Computed values

crystal; system; theory; remark; result
P4/mmm FePt(001) on Pa-3 PtP2(100); -; r2SCAN+rVV10; -; "minimum distance across the interface d_min 2.28 angstrom; interface dipole -1.19 eV"
amorphous Ga2Sr2O5 on Si; -; r²SCAN; "a learned potential made the glass; this method failed its lab check"; "volumetric mass density of the gate dielectric 4.541 g/cm³; insulator ε∞ 3.152"
Rh(111) on Pt2Si(101) (ThH2 structure); -; r2SCAN+rVV10; -; interface spacing 2.13 angstrom
Cd on AlN(0001); -; r²SCAN; -; interface energy E_int 1.78 J/m^2
Pm-3m PrMg(100) on P42/nmc ZrO2(001); -; r2SCAN+rVV10; -; "minimum distance across the interface d_min 2.28 angstrom; interface dipole -1.24 eV"
GaN(11−20) (wurtzite structure)/Au(111) interface; -; r2SCAN+rVV10; this method failed its lab check; "W_sep 1.40 J/m^2; min(W_sep, 2γ_metal) 1.40 J/m^2; contact angle 82 deg"
Cm InGa3N4(010) [wurtzite (11-20)] on P-3m1 MgBe2N2(0001); -; r2SCAN+rVV10 with HSE06 band edges; -; "valence band discontinuity ΔEv (positive if higher in InGa3N4) 0.01 eV; conduction band discontinuity ΔEc (positive if higher in InGa3N4) -3.23 eV"
V3Si/Si(111) Schottky junction, with Li segregation; -; r2SCAN with HSE06 band edges; this method failed its lab check; "n-type SBH 0.32 eV; p-type SBH 0.80 eV"
Er in place of Ni at the interface of NiSi(010) on Si(001); 1.69×10¹⁴ per cm²; HSE; "another sort of site lies lower; a lone dopant may differ; an idealized interface; the same calculation in r2SCAN failed its lab check"; segregation energy from bulk NiSi -2.11 eV
P42/mnm MoO2(001) on Pnma Sb2S3(100); -; r2SCAN+rVV10; this method failed a lab check: work of separation; W_sep 0.42 J/m^2
P4/mbm V3B2(100) on Fm-3m BaSe(100); -; r2SCAN+rVV10; this method failed a lab check: work of separation; W_sep 1.45 J/m^2
P2_1/m ZrTe3(001)/Pnma CaTiO3(010) junction; -; r2SCAN+rVV10; this method failed a lab check: work of separation; W_sep 0.44 J/m^2
Bi in place of As at the interface of AlAs on GaAs(001); 1.56×10¹⁴ per cm²; r²SCAN; -; "segregation energy from bulk GaAs 0.01 eV; segregation energy from bulk AlAs -0.38 eV; dopant energy in bulk AlAs relative to bulk GaAs 0.39 eV; shift of the VBO and CBO (AlAs − GaAs) 0.00 eV"
Pnma Sr2Sn(100)/R-3m NaHF2(11-20) heterointerface; -; r2SCAN+rVV10 with HSE06 band edges; -; "valence band discontinuity ΔEv (positive if higher in Sr2Sn) 7.94 eV; conduction band discontinuity ΔEc (positive if higher in Sr2Sn) -0.94 eV"
P-4m2 InGaAs2(001) [zincblende (100)]/F-43m InP(100) heterointerface, fit 2; -; HSE; not checked against measurements; "valence band discontinuity ΔEv (positive if higher in InGaAs2) 0.46 eV; conduction band discontinuity ΔEc (positive if higher in InGaAs2) -0.34 eV"
P6/mmm LaGa2(10-11)/R-3 Mo3Te4(01-12) junction; -; r2SCAN+rVV10; -; "W_sep 0.93 J/m^2; minimum distance across the interface d_min 2.76 angstrom; contact potential difference (CPD) -1.55 eV"